Within r²SCAN+rVV10, the (021) face of phosphorus sesquisulfide (P4S3) (space group No. 62) is found to have a surface energy of 0.16 J/m2.
Within r²SCAN, Ag2Si (space group Fm-3m) is found to have a spin polarisation of the current, negative for the minority spin of 0.00 %, a lowest plasma frequency of any direction of 8.40 eV, a highest plasma frequency of any direction of 8.40 eV, a resistivity times mean free path of 8.1 10⁻¹⁶ Ω m², a resistivity times mean free path, along the best axis of 8.1 10⁻¹⁶ Ω m² and a resistivity times mean free path, along the worst axis of 8.1 10⁻¹⁶ Ω m².
Mg3MoO6 (space group R-3) was studied in r²SCAN, of the electrons alone, at long wavelengths, where its birefringence equals 0.048 and its refractive index equals 2.072.
Within r²SCANh, BiInTe (space group No. 62) is found to have a computed band gap of 1.29 eV.